Q: What does r2SCAN give for a vacancy of Al in alpha-Al2O3 [R-3c] (net spin 2 μB at charge +1 and 3 μB at charge 0, in a metastable form at charge 0) (remark: the spin is unsure; a lower electronic state was found; one charge would lose its carrier to a band; such energies were too low in their lab check)?
A: The vertical emission energy if radiative (electron capture at charge +1) is 2.84 eV and the vertical photoionization energy (hole release from charge +1) is 4.31 eV.

Task: estimate the PBEsol result for random substitution of titanium by aluminum in Al-Ti compound Al<sub>2</sub>Ti [Cmmm] (c = 6.2/100 per lattice site, or 19% relative to Ti sites only).
Answer: density of states at the Fermi level 0.51 states/(eV atom)

Task: estimate the r2SCAN result for GaAs [F-43m] (in uniaxial strain normal to (100), lateral lattice held).
Answer: strain energy (at 36% tensile strain) 711.6 meV/atom, strain energy (at 39% tensile strain) 797.7 meV/atom and strain energy (at 42% tensile strain) 882.2 meV/atom

Task: estimate the r2SCAN-D4//ωB97X-D3(BJ) result for the gas-phase reaction e + GaH(PH<sub>3</sub>) → PH<sub>3</sub>⁺ + GaH + 2e (remark: not checked against measurements).
Answer: thermochemical threshold energy at 0 K 10.00 eV

Q: What does RPBE//r2SCAN+rVV10 give for the etch step (*Si)SiF3 + H(g) → *Si• + SiHF3(g) (H• breaking the last Si-Si back bond) on Si(111) with every top Si atom bearing a single H (periodic surface cell, 1.15 nm² in area) (remark: not checked against measurements)?
A: The reaction energy (from the separated reactants to the separated products) is -1.39 eV, the reaction energy (from the separated reactants to the adsorbed products, before desorption) is -1.30 eV and the desorption energy of the gaseous product is -0.08 eV.

Task: estimate the HSE06 ΔSCF on r2SCAN+rVV10 geometries result for an Al atom (in C4H10Al; bonded to 2 C, and to O of the surface) of reacted AlEt3 (split into C4H10Al (on O) and C2H5 (on Si)) on amorphous SiO2 with 4.1 Si-CH3 per nm² (coverage 0.69 per nm²) (remark: not checked against measurements; one small patch, and a learned potential made the glass; other products may be lower).
Answer: core-level Al 2p3/2 binding-energy shift (relative to Al bonded to 3 C in gaseous AlEt3) 0.25 eV

Q: What does HSE06 on r2SCAN geometries give for an O atom (bonded to 2 In and 1 Zn at 1.90 to 2.13 Å) in InGaZnO<sub>4</sub> (amorphous, quench rate = 270 K/ps) (pristine, quenched model 4) (remark: such values missed their lab check; a learned potential made the glass)?
A: The quadrupole coupling C_Q of ¹⁷O is 4.28 MHz.

Task: estimate the transition-state theory on optB88-vdW//r2SCAN+rVV10 result for the reaction [CHO2]* + Hf(NMe2)4 → NMe2* + [CHO2]Hf(NMe2)3 (Hf(NMe2)4 = tetrakis(dimethylamido)hafnium) at a full inhibitor layer of HCOOH (bound by HCOOH + NH2* → CHO2* + NH3; 4.3 per nm²), less one molecule per cell, on amorphous Si<sub>3</sub>N<sub>4</sub> film surface with NH<sub>2</sub> and NH site densities of 4.3 and 4.3 nm⁻², respectively (in-plane cell area 1.16 nm², pressure of the gas 10 Pa) (remark: not checked against measurements; an unconfirmed saddle; its edge-sharing tetrahedra may be unusually reactive; one patch of a glass that a learned potential made; the slab has a lower form; with estimated vibrations).
Answer: log10 of the rate constant of the reaction from the adsorbed state in s⁻¹ (250 °C) 3.0

Q: What does transition-state theory with Eckart tunneling on ωB97M-V//ωB97X-D3(BJ) give for the gas-phase oxidative addition NbCp(CO)3 + Si2H6 → Nb(SiH3)2Cp(CO)3 (remark: this method missed its lab check on rates; overstated, as the saddle lies below the reactants; may be far slower at low pressure)?
A: The log10 of the rate constant in cm³ molecule⁻¹ s⁻¹ (100 °C, high-pressure limit) is -13.4, the log10 of the rate constant in cm³ molecule⁻¹ s⁻¹ (200 °C, high-pressure limit) is -13.8, the log10 of the rate constant in cm³ molecule⁻¹ s⁻¹ (300 °C, high-pressure limit) is -14.0 and the log10 of the rate constant in cm³ molecule⁻¹ s⁻¹ (400 °C, high-pressure limit) is -14.1.

Task: estimate the r2SCAN on r2SCAN+rVV10 geometries result for a C atom (bonded to H and 2 C, and to Hf of the surface) of intact adsorbed acetylacetone (enol) on pristine monoclinic HfO<sub>2</sub>(-111) (coverage 0.76 × 10¹⁴ cm⁻²) (remark: at best metastable, as a reacted form is lower).
Answer: Bader charge of C (ground state) -0.15 e, Bader charge of C (with the core hole, counting its charge) -1.21 e and adsorbate's gain of Bader electrons with the core hole (which overstates the charge transfer) 0.26

Q: What does r2SCAN+rVV10//rev-vdW-DF2 give for the reaction Ru(hfac)2* + O* → Ru(hfac)* + CF3C(O)2CHC(CF3)O* on Ru(0001) (hfac: hexafluoroacetylacetonate) (remark: this method puts whole depositions too far uphill)?
A: The reaction energy (each species adsorbed separately) is 1.74 eV.

Q: What does r2SCAN + Boltzmann transport with a constant mean free path give for Li<sub>2</sub>PtSb (lithium platinum antimonide) [F-43m] (DFT-r2SCAN optimised crystal structure) (remark: this method missed its lab check)?
A: The apparent carrier density from the size of the mean Hall coefficient at 295 K is 2.45 ×10²² cm⁻³ and the Hall mobility at 295 K per nm of mean free path is 2.19 cm²/(V s).

Task: estimate the LAK on r2SCAN geometries result for Tl-doped Ge (Fd-3m, 3.4×10²⁰ cm⁻³, 0.781 at.% substitutional Tl) (periodic arrangement of neutral dopant atoms, undoped bulk r2SCAN cell dimensions, without spin-orbit coupling, E<sub>CBM</sub> evaluated at L) (remark: the same calculation in HSE06 missed its lab check).
Answer: rise of the absorption edge (undoped host with as many holes in rigid bands) 0.406 eV, optical effective mass (undoped host with as many holes in rigid bands) 0.279 m_e and unscreened plasma energy (undoped host with as many holes in rigid bands) 1.30 eV

Q: What does rev-vdW-DF2//r2SCAN+rVV10 give for the reaction AlMe2(OiPr) → AlMe(OiPr)* + Me* (AlMe2(OiPr) = isopropoxodimethylaluminium) at a full inhibitor layer of bis(dimethylamino)dimethylsilane (bound by SiMe2(NMe2)2 → SiC4H12N* + C2H6N*; 1.3 per nm²) on clean W(110) surface (1.48 nm² of surface per supercell) (remark: not checked against measurements; from a constrained structure, not a true saddle; the inhibitors move aside, over an unknown barrier; the top may be a constrained point on the way into the layer)?
A: The transition-state energy (relative to the separated reactants) is 1.15 eV and the shift of the transition-state energy by the inhibitor (inhibited less uninhibited surface, each at its best site) is 3.70 eV.

Task: estimate the optB88-vdW//rev-vdW-DF2 result for the reaction TiCl4* + H* → TiCl3* + HCl* on Si/Ti-terminated C54-TiSi2(131) (axes a < b < c) (remark: the same calculation in rev-vdW-DF2 missed its lab check; only an estimate, as no saddle converged; a reactant or product has no intact minimum).
Answer: activation barrier from the separately adsorbed reactants 1.12 eV

Q: What does rev-vdW-DF2 give for CH<sub>2</sub>C* dissociation to CHC* + H* at the (111) surface of iridium (remark: this method missed its lab check)?
A: The activation barrier from the adsorbed reactant is 1.44 eV.